First-principles data

Compound, Symmetry, System, Functional, "c-axis lattice thermal conductivity at room temperature (BTE, PBEsol) [W/(m K)]"
triclinic TiSbO4, #2, temperature: 300, PBEsol, 2.93
Ag2In2Te3S, C2, temperature: 300, PBEsol, 1.41